DFT results

According to r2SCAN+rVV10, Pr2(C2O4)3·6H2O (P2_1/c) has a hole effective mass along a direction 8° from [101] of 14 mₑ, a hole effective mass along a direction 7° from [10−1] of 33 mₑ and a mh* (∥ b) of 41 mₑ.
At the DFT-r2SCAN level, BaMg3Pt2 (C2/m) shows a modulus of rigidity of 24.4 GPa, a Young modulus of 64.4 GPa, a transverse contraction ratio of 0.32, a volumetric mass density of 7.31 g/cm³, a K of 58.8 GPa and a universal anisotropy index A^U of 0.23.
When Cu2HgSnTe4 (I-42m) is measured, the density is 6.66 g/cm³ (tetragonal, directly measured, not X-ray). At the r2SCAN+rVV10 level, Cu2HgSnTe4 (I-42m) shows a modulus of rigidity of 20.3 GPa, a Young modulus of 53.8 GPa, a transverse contraction ratio of 0.33, a volumetric mass density of 6.68 g/cm³, a K of 51.9 GPa and a universal anisotropy index A^U of 0.85.
At the DFT-r2SCAN level, EuCu (Pm-3m) shows a lightness (L*) of 70, a CIE a* of -6, a CIELAB yellow-blue coordinate b* of -5 and a chroma C* of 8.
At the r2SCAN+rVV10 level, KCuPuTeS2 (P21/m) shows an average QTAIM charge of K of 0.82 e, an average QTAIM charge of Cu of 0.26 e, an average QTAIM charge of Pu of 1.85 e, an average QTAIM charge of Te of -0.61 e and an average QTAIM charge of S of -1.16 e.
According to r2SCAN+rVV10, Ag2MnSnTe4 (I-42m) has a C11 of 52.8 GPa, a C12 of 39.9 GPa, a C13 of 38.7 GPa, a C33 of 55.4 GPa, a C44 of 16.8 GPa and a C66 of 18.0 GPa.
At the r2SCAN+U level, Sr3Mn2NbO9 (P-3m1) shows an E_f of -2.87 eV per atom.
At the DFT-r2SCAN level, L12 Fe3Pt shows an average QTAIM charge of Fe of 0.44 e and an average QTAIM charge of Pt of -1.32 e.
According to DFT-r2SCAN, Na6Hf2O7 (P-1) has a compression modulus of 85 GPa.
According to r2SCAN shifted to the HSE06 gap, YBi2NpO8 (Cmmm) has an index of refraction along a at a wavelength of 589 nm of 2.59, an index of refraction for b-polarized light (589 nm) of 2.53 and a n (E ∥ c, λ = 589 nm) of 2.44.
According to r2SCAN+U shifted to the HSE06 gap, Zn3Mn2Ta6O20 (P1) has an index of refraction at 589 nm along a principal axis tilted 33° from a of 2.14, a refractive index at 21° from [001] at a wavelength of 589 nm of 2.16 and a principal refractive index at 589 nm (26° from b) of 2.24.
At the DFT-r2SCAN level, Li2CaGeSe4 (I-42m) shows a Vzz at the Li nucleus of 0.189 ×10²¹ V/m², an EFG asymmetry parameter η at the Li site of 0.00, a Li quadrupolar coupling constant CQ (absolute value) of 0.183 MHz, a highest pure quadrupole resonance frequency of lithium of 0.091 MHz, a Vzz at the Ca nucleus of -0.65 ×10²¹ V/m² and an EFG asymmetry parameter η at the Ca site of 0.00.